We ran r2SCAN on Nb3Ni3C (space group Fd-3m) and found that its average volume per atom is 13 Å^3/atom.
We ran r2SCAN on Ca5Ni9As7 (space group P-6) and found that its average volume per atom is 17 Å^3/atom.
When Y3Co2Ge4 (space group C2/m) is calculated with r2SCAN, the average volume per atom is 19 Å^3/atom.
When SrMgIn3 (space group I-4m2) is calculated with r2SCAN+rVV10, the average volume per atom is 28 Å^3/atom.
We ran r2SCAN on Sc2Rh3In (space group R-3m) and found that its average volume per atom is 18 Å^3/atom.
When Na2MnSnO4 (space group P2/c) is calculated with r2SCAN+U, the average volume per atom is 12 Å^3/atom.
We ran r2SCAN on Fe2Co3Ga (space group P-3m1) and found that its average volume per atom is 11 Å^3/atom.
When Tl2HfO3 (space group P21/m) is calculated with r2SCAN+rVV10, the average volume per atom is 18 Å^3/atom.